First-principles data

At the DFT-r2SCAN level, the (10$\bar{1}$1) facet of YCo$_{12}$B$_6$ in R$\bar{3}$m (top layer Y, then 2 Co and, on the other side, top layer 2 Co, then Co) shows a mean surface energy of 2.55 J/m² and a mean tensile surface stress averaged over directions of 1.6 N/m.

According to DFT-r2SCAN, the (011) surface of Y4MgZn3 in Pmmm (ending in YZn over YZn and YZn and, on the other side, ending in YMg over YZn) has a mean surface energy of 1.23 J/m² and a mean tensile surface stress averaged over directions of 0.9 N/m.

According to r2SCAN+rVV10, the (010) surface of Ba2SnTe5 in Pnma (ending in Ba over Te and, on the other side, ending in Te over Te) has a mean surface energy of 0.73 J/m² and a mean tensile surface stress averaged over directions of 1.1 N/m.

According to DFT-r2SCAN, the (11$\bar{2}$0) facet of Ti$_6$Bi$_2$As in P$\bar{6}$2m (top layer Ti, then 2 Ti, Ti and Bi$_2$As and, on the other side, top layer 2 Ti, then Bi$_2$As) has a mean surface energy of 1.34 J/m² and a mean tensile surface stress averaged over directions of 0.2 N/m.

At the DFT-r2SCAN level, the (001) facet of LaRhAsN in P4/nmm (top layer As, then 2 Rh and, on the other side, top layer La, then N) shows a mean surface energy of 0.84 J/m² and a mean tensile surface stress averaged over directions of 1.6 N/m.

According to DFT-r2SCAN, the (10$\bar{1}$1) facet of γ-MoC in P$\bar{6}$m2 (top layer C, then Mo and, on the other side, top layer Mo, then C) has a mean surface energy of 3.52 J/m² and a mean tensile surface stress averaged over directions of 4.4 N/m.

According to DFT-r2SCAN, the (100) facet of Pd$_2$ZrGa in Fm$\bar{3}$m (top layer a half-occupied layer of ZrGa, then 2 Pd) has a mean surface energy of 1.80 J/m² and a mean tensile surface stress averaged over directions of 2.7 N/m.

At the DFT-r2SCAN level, the (11$\bar{2}$0) facet of skutterudite Co$_2$Ge$_3$S$_3$ (top layer S, then Ge and, on the other side, top layer Ge$_2$S$_2$, then Co$_4$Ge$_2$S$_2$) shows a mean surface energy of 1.30 J/m² and a mean tensile surface stress averaged over directions of 0.0 N/m.

At the DFT-r2SCAN level, the (10$\bar{1}$) facet of Ta$_3$S$_5$ in P1 (top layer 5 S, then 5 Ta, 5 S and Ta and, on the other side, top layer Ta, then 5 S) shows a mean surface energy of 0.62 J/m² and a mean tensile surface stress averaged over directions of 0.0 N/m.

According to DFT-r2SCAN, the (0001) facet of MgAu$_2$Ga in P6$_3$/mmc (top layer Mg, then Au and, on the other side, top layer Au, then Ga) has a mean surface energy of 1.02 J/m² and a mean tensile surface stress averaged over directions of 0.3 N/m.

At the DFT-r2SCAN level, the (001) facet of MgPt$_7$Ge$_2$ in I4/mmm (top layer a half-occupied layer of Ge, then 2 Pt) shows a mean surface energy of 1.40 J/m² and a mean tensile surface stress averaged over directions of 2.8 N/m.

At the r2SCAN+U level, the (011) facet of MgVF$_6$ in P$\bar{1}$ (top layer F, then 2 F) shows a mean surface energy of 0.39 J/m², a filled surface states above valence top of 0.38 eV and a mean tensile surface stress averaged over directions of 0.2 N/m.

According to DFT-r2SCAN, the (110) facet of Al$_8$Si in I4/mmm (top layer Al$_2$Si, then 3 Al and, on the other side, top layer 3 Al, then 3 Al) has a mean surface energy of 1.01 J/m² and a mean tensile surface stress averaged over directions of 2.2 N/m.

At the DFT-r2SCAN level, the (111) facet of inverse Heusler Fe$_2$CoGe (top layer Fe, then Ge and, on the other side, top layer Fe, then Co) shows a mean surface energy of 2.13 J/m² and a mean tensile surface stress averaged over directions of 0.8 N/m.

According to DFT-r2SCAN, the (001) facet of Nb$_3$B$_2$ in P4/mbm (top layer NbB$_2$, then 2 Nb and, on the other side, top layer 2 Nb, then NbB$_2$) has a mean surface energy of 3.49 J/m² and a mean tensile surface stress averaged over directions of 4.3 N/m.

According to DFT-r2SCAN, the (100) facet of Heusler Co$_2$MnSn (top layer 2 Co, then MnSn and, on the other side, top layer MnSn, then 2 Co) has a mean surface energy of 1.90 J/m² and a mean tensile surface stress averaged over directions of 2.3 N/m.

At the r2SCAN+rVV10 level, the (110) surface of AgMg2InTe4 in I-42m (ending in Mg2Te2 over AgInTe2 and, on the other side, ending in AgInTe2 over Mg2Te2) shows a mean surface energy of 0.43 J/m² and a mean tensile surface stress averaged over directions of 0.3 N/m.

At the DFT-r2SCAN level, the (100) surface of Cu7Ag in P4/mmm (ending in Cu3Ag over 4 Cu and, on the other side, ending in 4 Cu over Cu3Ag) shows a mean surface energy of 1.66 J/m² and a mean tensile surface stress averaged over directions of 1.4 N/m.

According to DFT-r2SCAN, the (011) facet of SrPdPt in Imma (top layer Pd, then Sr and, on the other side, top layer Sr, then PdPt$_2$) has a mean surface energy of 1.09 J/m² and a mean tensile surface stress averaged over directions of 2.6 N/m.

According to DFT-r2SCAN, the (10$\bar{1}$1) facet of Ca$_2$LaAg$_2$Al$_7$ in R$\bar{3}$m (top layer Ag, then 2 Al and, on the other side, top layer Ca, then Al) has a mean surface energy of 1.07 J/m² and a mean tensile surface stress averaged over directions of 1.3 N/m.

According to DFT-r2SCAN, the (110) facet of YbNi$_4$Cd in F$\bar{4}$3m (top layer 2 Ni, then YbNi$_2$Cd and, on the other side, top layer YbNi$_2$Cd, then 2 Ni) has a mean surface energy of 1.79 J/m² and a mean tensile surface stress averaged over directions of 0.8 N/m.

At the DFT-r2SCAN level, the (100) surface of HfRhCuSn in F-43m (ending in HfSn over RhCu and, on the other side, ending in RhCu over HfSn) shows a mean surface energy of 1.81 J/m² and a mean tensile surface stress averaged over directions of 2.8 N/m.

According to DFT-r2SCAN, the (110) facet of eta-Mo$_4$Co$_2$C (top layer 2 Mo, then MoC and, on the other side, top layer Co, then Mo$_3$Co$_2$C) has a mean surface energy of 3.00 J/m² and a mean tensile surface stress averaged over directions of 3.1 N/m.

At the DFT-r2SCAN level, the (100) facet of TiMo$_5$Si$_2$ in P$\bar{4}$m2 (top layer TiMoSi, then Mo and, on the other side, top layer Mo, then Mo$_2$Si) shows a mean surface energy of 2.86 J/m² and a mean tensile surface stress averaged over directions of 2.4 N/m.

At the DFT-r2SCAN level, the (001) surface of SrAg2Ge2 in I4/mmm (ending in Ge over Sr and, on the other side, ending in 2 Ag over Ge) shows a mean surface energy of 1.04 J/m² and a mean tensile surface stress averaged over directions of -0.3 N/m.

According to DFT-r2SCAN, the (001) facet of Ca$_2$Ni$_4$ZnP$_3$ in P$\bar{4}$m2 (top layer a half-occupied layer of Ni, then Ca and, on the other side, top layer a half-occupied layer of Ni, then ZnP) has a mean surface energy of 1.31 J/m² and a mean tensile surface stress averaged over directions of 0.7 N/m.

At the DFT-r2SCAN level, the (100) facet of NiPd$_3$Si$_4$ in P2$_1$/m (top layer Si, then Si and Ni$_2$Pd$_2$ and, on the other side, top layer Si, then Si and 4 Pd) shows a mean surface energy of 1.79 J/m² and a mean tensile surface stress averaged over directions of 1.8 N/m.

At the DFT-r2SCAN level, the (0001) surface of Fe2Co3Ge in P-3m1 (ending in Co over Fe and, on the other side, ending in Ge over Co) shows a mean surface energy of 2.17 J/m² and a mean tensile surface stress averaged over directions of 2.5 N/m.

At the r2SCAN+rVV10 level, the (11$\bar{1}$) facet of AgAlTeSe in Cc (top layer Ag, then Se and, on the other side, top layer Te, then Al) shows a mean surface energy of 0.49 J/m² and a mean tensile surface stress averaged over directions of 0.1 N/m.

According to DFT-r2SCAN, the (100) facet of Sc$_2$CuAl in P4/mmm (top layer 2 Sc, then CuAl and, on the other side, top layer CuAl, then 2 Sc) has a mean surface energy of 1.72 J/m² and a mean tensile surface stress averaged over directions of 1.0 N/m.

At the DFT-r2SCAN level, the (310) facet of RbMg$_4$Mn$_6$O$_{15}$ in Im$\bar{3}$m (top layer Mn (out of Mn$_2$O$_2$), then 2 O, O, RbMg$_2$O, O, 2 O, Mn$_2$O$_2$ and O and, on the other side, top layer MnO$_2$ (out of Mn$_2$O$_2$), then O) shows a mean surface energy of 1.15 J/m² and a mean tensile surface stress averaged over directions of 1.6 N/m.

According to DFT-r2SCAN, the (11$\bar{2}$1) facet of ErRhSn in P$\bar{6}$2m (top layer 2 Rh, then 2 Er and, on the other side, top layer Rh, then Sn) has a mean surface energy of 1.23 J/m² and a mean tensile surface stress averaged over directions of 1.7 N/m.